Computed values

PET-OMat-S (machine-learned potential) gives Rb2KAg3Sb2 [R-3m] ((10-10) in-plane biaxial strain of -1%) an energy relative to the unstrained cell of 0.438 meV/atom and a mean in-plane stress, positive in tension of -0.205 GPa.

PET-OMat-S (machine-learned potential) predicts that Co2NiCu [P2_1/m] (ε_[100] = -1.5%, uniaxial) has an energy relative to the unstrained cell of 1.684 meV/atom and a uniaxial stress, positive in tension of -3.234 GPa.

EAM (force field) gives Co3PdNi4 [C2/m] ((100) in-plane biaxial strain of -1%) an energy relative to the unstrained cell of 1.324 meV/atom and a mean in-plane stress, positive in tension of -1.891 GPa.

PET-OMat-S (machine-learned potential) gives HfIr5Al4 [P4/mmm] (ε_[001] = +0.75%, uniaxial) an energy relative to the unstrained cell of 0.699 meV/atom and a uniaxial stress, positive in tension of 2.082 GPa.

MACE-MPA-0 (machine-learned potential) predicts that CrNi6Sb [P4/mmm] (+1.6% [110] uniaxial strain, lateral dimensions fixed) has an energy relative to the unstrained cell of 2.764 meV/atom and a uniaxial stress, positive in tension of 4.451 GPa.

PBEsol gives Zr3Au2In [P4/mmm] (ε_[001] = -1%, uniaxial) (remark: doubtful) an energy relative to the unstrained cell of 0.254 meV/atom.

rev-vdW-DF2 predicts that W2MoS2Se2Te2 [P3m1] (+3% biaxial strain in (0001), no Poisson relaxation) has an energy relative to the unstrained cell of 24.35 meV/atom and a mean in-plane stress, positive in tension of 5.689 GPa.

r2SCAN predicts that Ba2UP2O10 [C2/m] (+2.25% biaxial strain in the (100) plane) has an energy relative to the unstrained cell of 4.094 meV/atom and a mean in-plane stress, positive in tension of 1.793 GPa.

PBEsol gives CsHgN3O6 [R3] (-4.5% biaxial strain in (0001), no Poisson relaxation) an energy relative to the unstrained cell of 15.55 meV/atom and a mean in-plane stress, positive in tension of -3.728 GPa.

PBEsol gives Ge3O4 [Pbam] (+2.25% shear strain between [100] and [010]) an energy relative to the unstrained cell of 1.085 meV/atom and a shear stress of 1.208 GPa.

EAM (force field) gives Fe2Ni3Cu [P4/mmm] (+1.5% biaxial strain in the (110) plane) an energy relative to the unstrained cell of 1.626 meV/atom and a mean in-plane stress, positive in tension of 1.379 GPa.

SevenNet-l3i5 (machine-learned potential) gives Eu2STe [P4/mmm] (ε_[100] = +3%, uniaxial) an energy relative to the unstrained cell of 4.186 meV/atom and a uniaxial stress, positive in tension of 1.449 GPa.

PBEsol predicts that Ba2PbZr3O9 [C2] ((100) in-plane biaxial strain of +1.2%) has an energy relative to the unstrained cell of 3.212 meV/atom and a mean in-plane stress, positive in tension of 3.120 GPa.

PET-OMat-S (machine-learned potential) gives SrCuTeO6 [P-31c] ((0001) in-plane biaxial strain of +2.4%) an energy relative to the unstrained cell of 10.41 meV/atom and a mean in-plane stress, positive in tension of 4.736 GPa.

MACE-MPA-0 (machine-learned potential) predicts that NbMo6 [R-3m] ((0001) in-plane biaxial strain of -1.2%) has an energy relative to the unstrained cell of 5.450 meV/atom and a mean in-plane stress, positive in tension of -4.641 GPa.

r2SCAN gives AgCuS [Cmcm] ((001) in-plane biaxial strain of -1%) an energy relative to the unstrained cell of 1.902 meV/atom and a mean in-plane stress, positive in tension of -1.606 GPa.